DFT-HSE06 predicts that AgZn2BO4 in I-42m has a theoretical band gap of 2.13 eV.

DFT-HSE06 predicts that triclinic Fe₁₃O₁₅ in P-1, No. 2 has a theoretical band gap of 1.93 eV.